DFT results

Y3ZnPO3F2 in P4/nmm, interstitial H; r2SCAN, against HSE06's band edges; defect donor level below the conduction band edge: 1.19 eV; deepest defect transition level, from the nearer of the VBM and CBM: 1.03 eV; defect acceptor level above the valence band edge: 1.03 eV; formation energy of interstitial H⁺ with the Fermi level at the valence band maximum: 0.99 eV
lithium gallium nitride in Ia-3; DFT-r2SCAN; formation energy: -0.66 eV per atom